Calculated properties

Task: estimate the r²SCAN result for the (170) face of TbMgNi (space group Cmcm) (spin polarization neglected).
Answer: surface formation energy 1.1 J/m^2